Calculated properties

With PBE+D3(BJ), we obtain for a free-standing 2D crystal of monoclinic PtS$_4$Sn in P2/m, monoclinic (number of layers: 1) a calculated band gap of 1.2 eV.

With HSE06@PBE, we obtain for monoclinic Al$_6$BGaN$_8$ in Pm, monoclinic a calculated band gap of 5.1 eV.